r2SCAN gives VRh2Pt [P4/mmm] a quadrupole asymmetry parameter for rhodium of 0.28.
r2SCAN predicts that Ca2Rh3Ir [P63/mmc] has a quadrupole asymmetry parameter for rhodium of 0.29.
r2SCAN gives Ag2ZnAuF6 [P-1] a quadrupole asymmetry parameter for silver of 0.13.
r2SCAN predicts that PuRh2Au [P4/mmm] has a quadrupole asymmetry parameter for rhodium of 0.48, a gold electric field gradient (V_zz) of -17.0 ×10²¹ V/m², a quadrupole asymmetry parameter for gold of 0.00, an abs(C_Q) for Au of 225 MHz and a highest ν_NQR(Au) of 112 MHz.
r2SCAN predicts that Ta2RhAu [Pmmm] has a quadrupole asymmetry parameter for tantalum of 0.50.
r2SCAN predicts that Ba2MgAu3Zn4 [P-4m2] has a quadrupole asymmetry parameter for barium of 0.12.
r2SCAN predicts that TaAg2Au8 [Immm] has a quadrupole asymmetry parameter for silver of 0.06.
r2SCAN gives Cs4KHg3F12 [Im-3m] a quadrupole asymmetry parameter for mercury of 0.00, an abs(C_Q) for Hg of 129 MHz and a highest ν_NQR(Hg) of 64.5 MHz.
r2SCAN gives LiPa2Pt3 [C2/m] a quadrupole asymmetry parameter for lithium of 0.04.
r2SCAN gives MgTi2CoIr2Al2 [P-4m2] a quadrupole asymmetry parameter for aluminum of 0.47.
r2SCAN gives Fe2IrZn [P4/mmm] a quadrupole asymmetry parameter for iron of 0.11, an iridium electric field gradient (V_zz) of -17.7 ×10²¹ V/m², a quadrupole asymmetry parameter for iridium of 0.00, an abs(C_Q) for Ir of 349 MHz and a highest ν_NQR(Ir) of 175 MHz.
r2SCAN predicts that HfZr2Ir [I-42m] has a quadrupole asymmetry parameter for hafnium of 0.01, an iridium electric field gradient (V_zz) of 24.4 ×10²¹ V/m² and a quadrupole asymmetry parameter for iridium of 0.72.
r2SCAN gives FeRuIr3 [C2/m] a quadrupole asymmetry parameter for ruthenium of 0.01.
r2SCAN predicts that V3RuIr6 [P21/m] has a quadrupole asymmetry parameter for ruthenium of 0.46.
r2SCAN gives Ca5Zn2 [C2/c] a quadrupole asymmetry parameter for zinc of 0.78.
r2SCAN gives Mg2Ir5AlB2 [P4/mbm] a quadrupole asymmetry parameter for boron of 0.22.
r2SCAN gives La4SnSb [C2/c] a quadrupole asymmetry parameter for tin of 0.14 and a quadrupole asymmetry parameter for antimony of 0.13.
r2SCAN gives FeIr [I41/amd] a quadrupole asymmetry parameter for iron of 0.46, an iridium electric field gradient (V_zz) of -6.57 ×10²¹ V/m², a quadrupole asymmetry parameter for iridium of 0.55, an abs(C_Q) for Ir of 130 MHz and a highest ν_NQR(Ir) of 68.1 MHz.
r2SCAN predicts that NbV2Pt8 [C2/m] has a quadrupole asymmetry parameter for vanadium of 0.29.
r2SCAN predicts that Ti3NiPt2Ga2Al [Amm2] has a quadrupole asymmetry parameter for nickel of 0.18, a platinum electric field gradient (V_zz) of 23.7 ×10²¹ V/m² and a quadrupole asymmetry parameter for platinum of 0.23.
r2SCAN gives LaPt2Zn4 [P42/mnm] a quadrupole asymmetry parameter for lanthanum of 0.06, a platinum electric field gradient (V_zz) of 34.5 ×10²¹ V/m² and a quadrupole asymmetry parameter for platinum of 0.09.
r2SCAN gives SrLaAu3 [Cmcm] a quadrupole asymmetry parameter for lanthanum of 0.77.
r2SCAN predicts that HfVAu4 [P4/mmm] has a quadrupole asymmetry parameter for vanadium of 0.42.
r2SCAN gives Ca3Au4Si2 [C2/m] a quadrupole asymmetry parameter for silicon of 0.12.